hexagonal titanium molybdenum nitride (Ti4MoN5) (space group P-6m2) by PET-OMat-S (machine-learned potential) → cell volume per atom 9.9 Å³/atom
WSnSe4 (space group P-6m2) by PBE+D3(BJ) → enthalpy of formation -0.22 eV per atom